First-principles data

- [Si(C6H5O3)(OH)4]⁻ in aqueous solution, trigonal bipyramidal, singlet, ligand bound by 1 phenolic O; ligand, in any protonation state: maltolate: B3LYP-D4/C-PCM with 12 explicit outer waters mean bond length from Si to the ligand's phenolic O 1.845 Å, average Si–OH bond length 1.702 angstrom, total number of HBs donated to the outer solvating waters 2, hydrogen-bond number N_HB (donor: outer waters, acceptor: solute) 7
- [Si(C9H6NO)(OH)3](aq), trigonal bipyramidal, singlet, ligand bound by 1 phenolic O and 1 ring N; ligand, in any protonation state: 8-hydroxyquinolinate: B3LYP-D4/C-PCM with 12 explicit outer waters mean bond length from Si to the ligand's phenolic O 1.728 Å, mean Si–N_ring bond distance 2.025 angstrom, average Si–OH bond length 1.678 angstrom, total number of HBs donated to the outer solvating waters 3, hydrogen-bond number N_HB (donor: outer waters, acceptor: solute) 4
- [Si(C6H5O)(OH)3](aq), tetrahedral, singlet, ligand bound by 1 phenolic O; ligand, in any protonation state: phenolate: B3LYP-D4/C-PCM with 12 explicit outer waters mean bond length from Si to the ligand's phenolic O 1.643 Å, average Si–OH bond length 1.632 angstrom, total number of HBs donated to the outer solvating waters 3, hydrogen-bond number N_HB (donor: outer waters, acceptor: solute) 4
- aqueous [SiO(C6H4O2)(OH)2]²⁻, tetrahedral, singlet, ligand bound by 1 phenolic O; ligand, in any protonation state: catecholate: B3LYP-D4/C-PCM with 12 explicit outer waters mean bond length from Si to the ligand's phenolic O 1.674 Å, average Si=O bond length 1.588 angstrom, average Si–OH bond length 1.649 angstrom, total number of HBs donated to the outer solvating waters 1, hydrogen-bond number N_HB (donor: outer waters, acceptor: solute) 7